Computed values

transition-state theory on HSE06-D3(BJ)//r2SCAN+rVV10 gives the reaction [C2H5O]* + HfCl4 → Cl* + [C2H5O]HfCl3 at a full inhibitor layer of ethanol (bound by EtOH + OH* → C2H5O* + H2O; 5.4 per nm²), less one molecule per cell, on amorphous Al2O3 with 7.2 OH/nm² (supercell area 1.11 nm², p_gas = 10 Pa) (remark: not checked against measurements; from a constrained structure, not a true saddle; one patch of a glass that a learned potential made; the products lie above the transition state; the slab has a lower form; with estimated vibrations) a log10 of the net rate per site in s⁻¹, ignoring competing reactions (150 °C) of -0.8, a log10 of the net rate per site in s⁻¹, ignoring competing reactions (250 °C) of 2.0 and a log10 of the net rate per site in s⁻¹, ignoring competing reactions (350 °C) of 2.7.
transition-state theory on rev-vdW-DF2//r2SCAN+rVV10 gives the reaction [C5H7O2]* + Hf(MeCp)2Me2 → Me* + [C5H7O2]Hf(MeCp)2Me (Hf(MeCp)2Me2 = dimethylbis(methylcyclopentadienyl)hafnium) at a full inhibitor layer of acetylacetone (enol) (bound by Hacac + NH2* → C5H7O2* + NH3; 3.4 per nm²), less one molecule per cell, on NH2/NH-terminated amorphous Si3N4 (4.3 NH2/nm², 4.3 NH/nm²) (supercell area 1.16 nm², p_gas = 10 Pa) (remark: not checked against measurements; from a constrained structure, not a true saddle; its edge-sharing tetrahedra may be unusually reactive; one patch of a glass that a learned potential made; the final products' energy is unknown; the slab has a lower form; with estimated vibrations) a log10 of the net rate per site in s⁻¹, ignoring competing reactions (150 °C) of -43.3, a log10 of the net rate per site in s⁻¹, ignoring competing reactions (250 °C) of -35.7 and a log10 of the net rate per site in s⁻¹, ignoring competing reactions (350 °C) of -30.5.
transition-state theory on HSE06-D3(BJ)//r2SCAN+rVV10 predicts that the reaction O-H* + HfI4 → O-HfI3* + HI at a full inhibitor layer of (dimethylamino)trimethylsilane (bound by SiMe3(NMe2) + H* → SiC3H9* + C2H7N; 2.5 per nm²), less one molecule per cell, on amorphous HfO2 with 6.7 OH/nm² (supercell area 1.19 nm², p_gas = 10 Pa) (remark: not checked against measurements; a higher saddle may lie on the way; a lower path may exist; from a constrained structure, not a true saddle; one patch of a glass that a learned potential made; the rate leaves out the wait in a deeper state, so may be far too fast; the top may be a constrained point on the way into the layer; with estimated vibrations) has a log10 of the net rate per site in s⁻¹, ignoring competing reactions (150 °C) of 2.3, a log10 of the net rate per site in s⁻¹, ignoring competing reactions (250 °C) of 3.8 and a log10 of the net rate per site in s⁻¹, ignoring competing reactions (350 °C) of 3.9.
transition-state theory on rev-vdW-DF2//r2SCAN+rVV10 gives the reaction O-H* + HBpin → O-B(pin)* + H2 (HBpin = pinacolborane) on amorphous SiO2 with 4.1 OH per nm² (1.45 nm² cell, gas at 10 Pa) (remark: this method missed its lab check on sticking probabilities; one patch of a glass that a learned potential made; the slab has a lower form) a log10 of the net rate per site in s⁻¹, ignoring competing reactions (150 °C) of -5.0, a log10 of the net rate per site in s⁻¹, ignoring competing reactions (250 °C) of -4.4, a log10 of the net rate per site in s⁻¹, ignoring competing reactions (350 °C) of -4.0 and a log10 of the net rate per site in s⁻¹, ignoring competing reactions (450 °C) of -3.7.
transition-state theory on r2SCAN+rVV10 gives the reaction [C2H3O2]* + HfCp(NMe2)3 → NMe2* + [C2H3O2]Hf(C5H5)(NMe2)2* (HfCp(NMe2)3 = (cyclopentadienyl)tris(dimethylamido)hafnium) at a full inhibitor layer of acetic acid (bound by AcOH → C2H3O2* + ½ H2; 6.7 per nm²) on bare Cu(111) (1.48 nm² cell, gas at 10 Pa) (remark: not checked against measurements; a surface atom is drawn up, over an unknown barrier; from a constrained structure, not a true saddle; the final products' energy is unknown; with estimated vibrations) a log10 of the net rate per site in s⁻¹, ignoring competing reactions (150 °C) of -28.0, a log10 of the net rate per site in s⁻¹, ignoring competing reactions (250 °C) of -23.1 and a log10 of the net rate per site in s⁻¹, ignoring competing reactions (350 °C) of -19.8.
transition-state theory on rev-vdW-DF2//r2SCAN+rVV10 predicts that the reaction Mo(CO)6 → Mo(CO)5* + CO* at a full inhibitor layer of ethanol (bound by EtOH → C2H5O* + ½ H2; 6.7 per nm²), less one molecule per cell, on bare W(110) (1.48 nm² cell, gas at 10 Pa) (remark: not checked against measurements; from a constrained structure, not a true saddle; other bonds change too; the inhibitors move aside, over an unknown barrier; the reference layer relaxed to a lower form; the top may be a constrained point on the way into the layer; with estimated vibrations) has a log10 of the net rate per site in s⁻¹, ignoring competing reactions (150 °C) of -26.2, a log10 of the net rate per site in s⁻¹, ignoring competing reactions (250 °C) of -21.6 and a log10 of the net rate per site in s⁻¹, ignoring competing reactions (350 °C) of -18.5.
transition-state theory on r2SCAN+rVV10 gives the reaction HfCl4 → HfCl3* + Cl* at a full inhibitor layer of butanethiol (bound by BuSH → C4H9S* + ½ H2; 5.7 per nm²), less one molecule per cell, on bare Ru(0001) slab (supercell area 1.57 nm², p_gas = 10 Pa) (remark: not checked against measurements; from a constrained structure, not a true saddle; the product can fall back, so it assumes a further step that takes 1 s; the top may be a constrained point on the way into the layer; with estimated vibrations) a log10 of the net rate per site in s⁻¹, ignoring competing reactions (150 °C) of -4.2, a log10 of the net rate per site in s⁻¹, ignoring competing reactions (250 °C) of -3.8 and a log10 of the net rate per site in s⁻¹, ignoring competing reactions (350 °C) of -4.9.
transition-state theory on optB88-vdW//r2SCAN+rVV10 gives the reaction Ru(tmm)(CO)3 → Ru(tmm)(CO)2* + CO* (Ru(tmm)(CO)3 = tricarbonyl(trimethylenemethane)ruthenium) at a full inhibitor layer of 3-hexyne (bound by hexyne → C6H9* + ½ H2; 3.3 per nm²) on bare Mo(110) slab (supercell area 1.54 nm², p_gas = 10 Pa) (remark: not checked against measurements; from a constrained structure, not a true saddle; with estimated vibrations) a log10 of the net rate per site in s⁻¹, ignoring competing reactions (150 °C) of -16.9, a log10 of the net rate per site in s⁻¹, ignoring competing reactions (250 °C) of -14.2 and a log10 of the net rate per site in s⁻¹, ignoring competing reactions (350 °C) of -12.4.
transition-state theory on r2SCAN+rVV10 predicts that the reaction Ru(chd)(CO)3 → C9H7O3Ru* + H* (by C-H scission, on the surface's metal atoms; Ru(chd)(CO)3 = tricarbonyl(1,3-cyclohexadiene)ruthenium) on bare TiN(100) slab (supercell area 1.16 nm², p_gas = 10 Pa) (remark: this method missed its lab check on sticking probabilities; a higher saddle may lie on the way; assumes that the H is carried off) has a log10 of the net rate per site in s⁻¹, ignoring competing reactions (150 °C) of 1.1, a log10 of the net rate per site in s⁻¹, ignoring competing reactions (250 °C) of 2.5, a log10 of the net rate per site in s⁻¹, ignoring competing reactions (350 °C) of 1.8 and a log10 of the net rate per site in s⁻¹, ignoring competing reactions (450 °C) of 1.4.